{"compound": "interstitial H in amorphous Ga-Sn-Zn oxide (Ga:Sn:Zn = 1:2:4)", "system": "mean over sites", "method": "DD-PBE0", "remark": "a learned potential made the glass; not checked against measurements", "reaction energy ΔE for converting the hydride to OH beside two trapped electrons in the -1 charge state [eV]": -1.09}
{"compound": "SiH2Cl on the Si-terminated RhSi(011) surface (MnP type, axes b < a < c) with a precoverage of 8.8 Cl per nm²", "system": "1.58 nm² cell", "method": "rev-vdW-DF2", "remark": "the layer rearranges into a higher form than its reference, and a lower one may exist; an adsorbed state may be short-lived", "net QTAIM charge on the adsorbate [e]": 0.20, "adsorbate-induced work function change [eV]": -0.28, "highest-frequency harmonic mode of the adsorbate [1/cm]": 2245}
{"compound": "dissociation step *CH3CH → *CH3 + *CH on the (100) facet of Rh", "method": "RPBE//rev-vdW-DF2", "remark": "not checked against measurements", "Δ_rE for separately adsorbed species [eV]": -0.34}
{"compound": "alpha-quartz germanium dioxide", "system": "Ge-site Y (Y_Ge), charge +2, spin 3/2, about C1 symmetry, nucleus: O with 1 Ge at 1.79 Å, with the most spin", "method": "HSE06", "remark": "a lower, rearranged state exists; a state with opposed spins is lower; the ground state is unsure", "smallest-magnitude principal value of the ¹⁷O hyperfine tensor [MHz]": 29.1, "intermediate-magnitude principal value of the ¹⁷O hyperfine tensor [MHz]": 33.0, "largest-magnitude principal value of the ¹⁷O hyperfine tensor [MHz]": -105, "core contribution to the ¹⁷O Fermi contact term [MHz]": 41.0}
{"compound": "*Si3H8 decomposition to *SiH3SiH2 + *SiH3 over the Si-terminated (110) facet of Mo3Si already covered by 17.0 O adatoms per nm²", "system": "1.35 nm² cell", "method": "optB88-vdW//rev-vdW-DF2", "remark": "the same calculation in rev-vdW-DF2 missed its lab check on clean surfaces' barriers; the surface itself rearranges; the layer rearranges into a lower form than its reference; an adsorbed state may be short-lived; it may split as it lands; the layer has a lower arrangement that the search missed; the program warned about an electronic state; counts from the reactant's rearranged layer; the top may be too high, as its layer is in a higher form than the reactant's; the search may have missed a lower arrangement of the layer; may include a further rebuilding of the surface; no saddle, and the path may rise further", "activation energy along the proposed path, from the adsorbed reactant [eV]": 3.03}
{"compound": "CO adsorbed on a Si-terminated ZrSi2(021) slab (axes c < a < b)", "method": "detailed balance with unit sticking on r²SCAN+rVV10//rev-vdW-DF2", "remark": "the same calculation in rev-vdW-DF2 missed its lab check on binding energies", "lg(k_des/s⁻¹) at T = 200 °C": 4.3, "lg(k_des/s⁻¹) at T = 300 °C": 6.2, "lg(k_des/s⁻¹) at T = 400 °C": 7.6}
{"compound": "zircon-type hafnium silicate", "system": "Hf-site La (La_Hf), charge 0, spin 1/2, about C1 symmetry, nucleus: Si with 4 O at 1.61 to 1.66 Å, 2.85 Å from the atom with the most spin", "method": "HSE06", "remark": "the defect's images may have set the spin's place; the isotropic part lacks core polarization", "weakest principal silicon-29 hyperfine coupling [MHz]": 11.5, "middle principal silicon-29 HFC value by magnitude [MHz]": 12.9, "²⁹Si principal hyperfine coupling constant of largest magnitude [MHz]": 13.3}
{"compound": "antipolar orthorhombic (Pbca) ZrO2 with Zn on 3.12% of the cation sites and compensating vacancies on 1.56% of the O sites", "system": "clamped to the polar phase's (111) plane at -2% biaxial strain, in its own lowest orientation, one quasi-random Zr31ZnO63 cell", "method": "r²SCAN+rVV10", "volume/cation [Å^3]": 33.04, "average in-plane stress (positive = tensile, negative = compressive) [GPa]": -6.3}
{"compound": "pristine Ru(0001)", "system": "one impact of a neutral 25 eV Ar atom, incident along the normal, on a line that passes 1.49 Å from Ru at the top and 1.54 Å from Ru at the top, slab at 0 K, depths below the host's highest atom, negative above it", "method": "r²SCAN molecular dynamics", "remark": "one trajectory, not a mean", "projectile d_NN (t = 1.2 fs) [Å]": 4.10, "projectile d_NN (t = 7.1 fs) [Å]": 3.50, "projectile d_NN (t = 13 fs) [Å]": 2.93, "projectile d_NN (t = 19 fs) [Å]": 2.40, "projectile d_NN (t = 25.4 fs) [Å]": 1.95, "projectile d_NN (t = 31.9 fs) [Å]": 1.74}
{"compound": "silicon-I", "system": "substitutional C paired with substitutional In (C_Si–In_Si), charge 0, spin 1/2, about Cs symmetry, nucleus: In with 1 C at 2.31 Å and 3 Si at 2.56 to 2.61 Å, part of the defect, 2.61 Å from the atom with the most spin", "method": "r²SCAN on HSE06 geometries", "remark": "the cell is far too small for this state; the isotropic part lacks core polarization; in a test radical the isotropic part was over 25% off the all-electron value", "indium-115 isotropic HFC constant [MHz]": -59.9, "anisotropic ¹¹⁵In hyperfine interaction constant b (A∥ = a + 2b) [MHz]": 30.8}
{"compound": "Pca2_1 HfO2 (010) slab in vacuum (3 cation layers)", "system": "polar axis c, bare", "method": "r²SCAN+rVV10", "remark": "this method missed its lab check; it may have no barrier to the lower form; only metastable", "percent change in the distance between cation planes 1 and 2 with respect to the bulk (counting from the side with the higher vacuum level) [%]": -1.0, "percent change in the distance between cation planes 2 and 3 with respect to the bulk (counting from the side with the higher vacuum level) [%]": -2.1}
{"compound": "MoN", "space_group": "Pnma", "system": "Ar trapped at a vacancy of N, Ar next to 6 Mo and 8 N", "method": "r2SCAN", "minimum Ar-Mo distance [Å]": 2.37, "minimum Ar-N distance [Å]": 2.79, "distance from Ar to the nearest ideal N lattice site (vacant) [Å]": 0.14}
{"compound": "B-doped silica glass with B/Si = 4/15 (simulated as Si30B8O72)", "system": "reaction Si-O + NH3 → Si-NH2 + H-O of one molecule with one Si-O bond, at one 1.61 Å bond picked as typical, with the attacked Si bonded to 4 O, and the leaving O to 2 Si at an angle of 153° to the bond", "method": "r²SCAN+rVV10", "remark": "this method missed its lab check on reaction energies; the glass is a bond-switching model", "reaction energy relative to the gas-phase molecule and the pristine glass (negative = exothermic) [eV]": 0.87}
{"compound": "AlOs", "space_group": "Pm-3m", "system": "molybdenum impurity atoms dissolved, rich limits set by the pure elements or spontaneous vacancies, ignoring other compounds", "method": "optB86b-vdW on r²SCAN geometries", "remark": "the same calculation in r2SCAN missed its lab check; this route is in doubt", "equilibrium activation energy Q for diffusion via Os vacancies in the Os-rich limit, measured from its lowest-energy site [eV]": 5.01, "equilibrium activation energy Q for diffusion via Os vacancies in the Al-rich limit, measured from its lowest-energy site [eV]": 3.22}
{"compound": "non-crystalline In–Ga–Zn oxide with [In]:[Ga]:[Zn] = 1:1:2", "system": "Ga atom (with a share of the trapped electrons; neighbours O at 1.86, 1.87 and 1.95 Å; nearest metal In at 2.58 Å; 2.98 Å from the defect) at interstitial H (charge -1; as a hydroxyl; nearest metals Zn at 2.5 Å, Ga at 2.5 Å, Zn at 2.6 Å, Ga at 2.7 Å and Zn at 2.8 Å)", "method": "HSE06 ΔSCF on r²SCAN geometries", "remark": "not checked against measurements; a learned potential made the glass; metals trap two of the electrons, and in HSE06 such forms are almost never as stable as charge +1; includes a lasting rearrangement of the glass; without the cell's charged background, about 0.2 eV higher per unit of positive charge", "Ga 2p core-level shift (CLS) from the mean Ga binding energy in the pristine film [eV]": -0.53}
{"compound": "low-density amorphous InGaZnO4 (5.24 g/cm³)", "system": "O atom (of a hydroxyl; neighbours Zn at 1.90 Å (which has 4 O), In at 2.14 Å (5 O); H at 0.972 Å; 0.97 Å from the defect) at interstitial H (charge +1; as a hydroxyl; nearest metals Zn at 2.5 Å, In at 2.7 Å, Zn at 3.0 Å, Zn at 3.1 Å and Ga at 3.4 Å)", "method": "LAK ΔSCF on r²SCAN geometries", "remark": "a learned potential made the glass; includes a lasting rearrangement of the glass; without the cell's charged background, about 0.2 eV higher per unit of positive charge", "O 1s core-level shift (CLS) from the mean O binding energy in the pristine film [eV]": 1.08}
{"compound": "SiH3CH3* splitting into CH3* and SiH3* on the (112) facet of tetragonal MoSi2, Si-terminated, with 19.4 Mo per nm² preadsorbed", "system": "1.24 nm² cell", "method": "rev-vdW-DF2", "remark": "this method missed its lab check on clean surfaces' barriers; the surface itself rearranges; the layer rearranges into a lower form than its reference; an adsorbed state may be short-lived", "reverse activation barrier from the separately adsorbed products [eV]": 1.73}
{"compound": "amorphous Ga2O3", "system": "Ga atom (bonded to 5 O at 1.85 to 2.00 Å), defect-free, quenched sample 8", "method": "r²SCAN with semicore states", "remark": "such values missed their lab check; a learned potential made the glass", "C_Q (e²qQ/h) of ⁷¹Ga [MHz]": -7.6}
{"compound": "zinc-blende boron nitride", "system": "Si interstitial defect (Si_i)", "method": "HSE06", "remark": "a lower state may be missing; the guest may have taken a host atom's site; this method missed its lab check on levels", "300 K emission peak width (FWHM) for capture of a VBM hole by the 0 charge state [eV]": 0.81}
{"compound": "theta-Al2O3", "space_group": "C2/m", "system": "N on O's site next to a vacancy of Al, charge -1, spin 1/2, on the Al site with 4 O at a mean 1.77 Å and the O site with 3 Al at a mean 1.79 Å, about C1 symmetry, nucleus: O with 1 N at 1.35 Å and 1 Al at 1.95 Å, 1.35 Å from the atom with the most spin", "method": "HSE06", "remark": "this charge is never the stable one", "net p-electron spin within the atom's projector augmented-wave sphere [electrons]": 0.252}
{"compound": "ordered Mg0.75Cd0.25Te", "space_group": "P-43m", "system": "Cd-site W (W_Cd), an ordered alloy, with the pure elements as reservoirs", "method": "rev-vdW-DF2 with HSE06 band edges", "remark": "not checked against measurements", "defect formation energy E^f for a mid-gap Fermi level [eV]": 4.76, "most stable charge state with the Fermi level at midgap [e]": 1}
{"compound": "monoclinic HfO2, space group P21/c, doped with yttrium (12.5% of cation sites) and containing 3.12% compensating oxygen vacancies", "system": "clamped to the polar phase's (001) plane at 0% biaxial strain, in its own lowest orientation, one quasi-random Hf28Y4O62 cell", "method": "LDA", "remark": "not checked against measurements", "relative energy with respect to the ferroelectric Pca2_1 film [meV per formula unit]": -14.6}
{"compound": "hexagonal La2O3", "space_group": "P-3m1", "system": "Co migration by the interstitial mechanism, path: the lowest for long-range travel within one plane, charge +1", "method": "PBEsol", "remark": "not checked against measurements", "E_m [eV]": 0.95, "activation volume for migration (positive when the barrier increases with pressure) [Å^3]": 13.3}
{"compound": "adsorbed SiHCl3 on dmap-precovered (1.9 nm⁻²) Ni/Si-terminated NiSi(111)", "system": "1.54 nm² cell, dmap: 1-dimethylamino-2-propoxide", "method": "optB88-vdW//rev-vdW-DF2", "remark": "the same calculation in rev-vdW-DF2 missed its lab check on clean surfaces; the layer has a lower arrangement that the search missed; the clean surface's cell may differ in width", "adsorption energy relative to that on the clean surface (positive = destabilized) [eV]": -0.05}